Computed values

## aqueous conversion of [Mn(C2H4NO2)(H2O)4]⁺ (octahedral, sextet, ligand bound by 1 amine N and 1 carboxyl O) to [Mn(C2H4NO2)(H2O)5]⁺ (capped trigonal prismatic, sextet, ligand bound by 1 amine N and 1 carboxyl O), balanced by liquid water; ligand, in any protonation state: glycinate
LC-ωPBE-D3(BJ)/SMD//B3LYP-D4 with no outer waters results
remark: not checked against measurements
standard Gibbs energy change at 25 °C: 24.8 kJ mol⁻¹

## aqueous conversion of [Fe(NO3)2(H2O)4]⁺ (octahedral, sextet, ligand bound by 2 O) to [Fe(NO3)2(H2O)3]⁺ (pentagonal bipyramidal, sextet, ligand bound by 4 O), balanced by liquid water; ligand, in any protonation state: nitrate
r2SCAN-D4/SMD//B3LYP-D4 with no outer waters results
remark: not checked against measurements
standard Gibbs energy change at 25 °C: -24.8 kJ mol⁻¹

## the aqueous conversion of [Cu(SO4)2(H2O)4]²⁻ (octahedral, doublet, ligand bound by 2 sulfuryl O) to [Cu(SO4)2(H2O)3]²⁻ (square pyramidal, doublet, ligand bound by 2 sulfuryl O), balanced by liquid water; ligand, in any protonation state: sulfate
ωB97M-V/SMD//B3LYP-D4 with 12 explicit outer waters and a learned potential's vibrations results
remark: not checked against measurements; unsure by about 10 kJ/mol
standard Gibbs energy change at 25 °C: 9.0 kJ mol⁻¹

## aqueous conversion of [Ce(HO2)(H2O)7]³⁺ (distorted capped square antiprismatic, singlet, ligand bound by 1 O and 1 OH, protonated at coordinated O) to [Ce(HO2)(H2O)6]³⁺ (square antiprismatic, singlet, ligand bound by 1 O and 1 OH, protonated at coordinated O), balanced by liquid water; ligand, in any protonation state: peroxide
LC-ωPBE-D3(BJ)/SMD//B3LYP-D4 with no outer waters results
remark: not checked against measurements
standard Gibbs energy change at 25 °C: 0.9 kJ mol⁻¹

## the aqueous conversion of [Hf(H3SiO4)(OH)5]²⁻ (octahedral, singlet, ligand bound by 1 O, protonated at O ×3) to [Hf(H2SiO4)(OH)4]²⁻ (octahedral, singlet, ligand bound by 2 O, protonated at O ×2), balanced by liquid water; ligand, in any protonation state: silicate
PBE0-D3(BJ)/SMD//B3LYP-D4 with no outer waters results
remark: not checked against measurements
standard Gibbs energy change at 25 °C: 16.4 kJ mol⁻¹

## aqueous conversion of [NbO(C4H4O6)(OH)2]⁻ (distorted octahedral, singlet, ligand bound by 1 alcohol OH and 2 carboxyl O, protonated at alcohol O and coordinated alcohol O) to [NbO(C4H3O6)(OH)(H2O)]⁻ (octahedral, singlet, ligand bound by 1 alcohol O and 2 carboxyl O, protonated at alcohol O), balanced by liquid water; ligand, in any protonation state: L-tartrate
LC-ωPBE-D3(BJ)/SMD//B3LYP-D4 with no outer waters results
remark: not checked against measurements
standard Gibbs energy change at 25 °C: 9.7 kJ mol⁻¹

## aqueous conversion of [Ru(C6H4O2)(H2O)4]⁺ (octahedral, doublet, ligand bound by 2 phenolic O) to [Ru(C6H5O2)(OH)(H2O)3]⁺ (octahedral, doublet, ligand bound by 1 phenolic O and 1 phenolic OH, protonated at coordinated phenolic O), balanced by liquid water; ligand, in any protonation state: catecholate
LC-ωPBE-D3(BJ)/SMD//B3LYP-D4 with no outer waters results
remark: not checked against measurements
standard Gibbs energy change at 25 °C: 6.8 kJ mol⁻¹

## aqueous conversion of [YF4(H2O)3]⁻ (distorted capped trigonal prismatic, singlet) to [YF4(H2O)2]⁻ (octahedral, singlet), balanced by liquid water
LC-ωPBE-D3(BJ)/SMD//B3LYP-D4 with no outer waters results
remark: not checked against measurements
standard Gibbs energy change at 25 °C: -22.9 kJ mol⁻¹

## aqueous conversion of [Zr(C3H2O4)2(H2O)4] (square antiprismatic, singlet, ligand bound by 4 carboxyl O) to [Zr(C3H2O4)(C3H3O4)(OH)(H2O)3] (pentagonal bipyramidal, singlet, ligand bound by 3 carboxyl O, protonated at carboxyl O), balanced by liquid water; ligand, in any protonation state: malonate
r2SCAN-D4/SMD//B3LYP-D4 with no outer waters results
remark: not checked against measurements
standard Gibbs energy change at 25 °C: 7.9 kJ mol⁻¹

## conversion of singlet octahedral [ZrCl$_2$(OH)$_3$(H$_2$O)]⁻ to singlet trigonal bipyramidal [ZrCl$_2$(OH)$_3$]⁻ in aqueous solution, balanced by liquid water
r2SCAN-D4/SMD//B3LYP-D4 with no outer waters results
remark: not checked against measurements
standard Gibbs energy change at 25 °C: 14.7 kJ mol⁻¹

## the aqueous conversion of [Si(C3H3O4)(OH)3] (tetrahedral, singlet, ligand bound by 1 carboxyl O, protonated at carboxyl O) to [Si(C3H2O4)(OH)2] (tetrahedral, singlet, ligand bound by 2 carboxyl O), balanced by liquid water; ligand, in any protonation state: malonate
ωB97M-V/SMD//B3LYP-D4 with no outer waters results
remark: not checked against measurements
standard Gibbs energy change at 25 °C: 14.4 kJ mol⁻¹

## the aqueous conversion of [Zr(NO3)(OH)3(H2O)2] (octahedral, singlet, ligand bound by 1 O) to [Zr(NO3)(OH)3(H2O)3] (capped trigonal prismatic, singlet, ligand bound by 1 O), balanced by liquid water; ligand, in any protonation state: nitrate
ωB97M-V/SMD//B3LYP-D4 with 12 explicit outer waters and a learned potential's vibrations results
remark: not checked against measurements; unsure by about 10 kJ/mol
standard Gibbs energy change at 25 °C: 12.0 kJ mol⁻¹